crystal, space group, theory, computed E_g [eV]
MgPd5Zn2, "I4/mmm, tetragonal", r²SCAN, 0.00